- Al1 As4 Ga7 P4 (space group P3m1), germanium-on-arsenic substitution (Ge_As) (site 4 of 4), 1 in 12: HSE06 (remark: doubtful: it includes the strain energy of another functional's geometry) substitution energy 1.67 eV